PBE+U predicts that glaserite-type Na3FeP2O8 has a computed band gap on the k-point mesh, which may exceed the true gap (0 if below 0.1 eV) of 2.43 eV.
PBE+U predicts that Mn2Ni2OF6 in #227 has a computed band gap on the k-point mesh, which may exceed the true gap (0 if below 0.1 eV) of 2.58 eV.
PBE+U gives CaCr2Ge2O8 in #165 a computed band gap on the k-point mesh, which may exceed the true gap (0 if below 0.1 eV) of 2.12 eV.
r2SCAN predicts that Cs2CuMn3F12 in #166 has a computed band gap on the k-point mesh, which may exceed the true gap (0 if below 0.1 eV) of 0.00 eV.
r2SCAN predicts that Cr2ZrO5 in #63 has a computed band gap on the k-point mesh, which may exceed the true gap (0 if below 0.1 eV) of 1.45 eV.
r2SCAN gives AgNiVO4 in #62 a computed band gap on the k-point mesh, which may exceed the true gap (0 if below 0.1 eV) of 1.89 eV.
r2SCAN predicts that KCo3F7 in #15 has a computed band gap on the k-point mesh, which may exceed the true gap (0 if below 0.1 eV) of 0.56 eV.
PBE+U predicts that Ba2ReCrO6 in #139 has a computed band gap on the k-point mesh, which may exceed the true gap (0 if below 0.1 eV) of 0.00 eV.
PBE+U gives Rb4Co2O5 in C2/c a computed band gap on the k-point mesh, which may exceed the true gap (0 if below 0.1 eV) of 1.77 eV.
PBE predicts that Tb4MnSb2 in #87 (remark: 4f levels left out) has a computed band gap on the k-point mesh, which may exceed the true gap (0 if below 0.1 eV) of 0.00 eV.
r2SCAN gives Li3LuV4O12 in P1 a computed band gap on the k-point mesh, which may exceed the true gap (0 if below 0.1 eV) of 0.22 eV.
r2SCAN gives GeMn4O7 in #173 a computed band gap on the k-point mesh, which may exceed the true gap (0 if below 0.1 eV) of 1.15 eV.
PBE gives Mn3GeC in I4/mcm a computed band gap on the k-point mesh, which may exceed the true gap (0 if below 0.1 eV) of 0.00 eV.
r2SCAN gives CsTlCrO3 in Cmcm a computed band gap on the k-point mesh, which may exceed the true gap (0 if below 0.1 eV) of 0.24 eV.
PBE+U gives RbCoZrF7 in #63 a computed band gap on the k-point mesh, which may exceed the true gap (0 if below 0.1 eV) of 3.24 eV.
PBE+U predicts that SrMnSi3O9 in #188 has a computed band gap on the k-point mesh, which may exceed the true gap (0 if below 0.1 eV) of 2.10 eV.
PBE gives V5Bi4Sb5 in P4/n a computed band gap on the k-point mesh, which may exceed the true gap (0 if below 0.1 eV) of 0.00 eV.
r2SCAN gives CsCoAsO4 in Pna21 a computed band gap on the k-point mesh, which may exceed the true gap (0 if below 0.1 eV) of 2.04 eV.
PBE+U gives Eu3FeC3 in #176 a computed band gap on the k-point mesh, which may exceed the true gap (0 if below 0.1 eV) of 0.00 eV.
r2SCAN gives Ba5V3Ni2O15 in P-3m1 a computed band gap on the k-point mesh, which may exceed the true gap (0 if below 0.1 eV) of 0.00 eV.
PBE+U gives La2MnO4 in #138 a computed band gap on the k-point mesh, which may exceed the true gap (0 if below 0.1 eV) of 1.38 eV.
PBE+U gives Eu2Si5N8 in #31 a computed band gap on the k-point mesh, which may exceed the true gap (0 if below 0.1 eV) of 2.05 eV.
r2SCAN predicts that Ag2MnFeO3 in P212121 has a computed band gap on the k-point mesh, which may exceed the true gap (0 if below 0.1 eV) of 0.00 eV.
PBE gives Fe5GeSi2 in #55 a computed band gap on the k-point mesh, which may exceed the true gap (0 if below 0.1 eV) of 0.00 eV.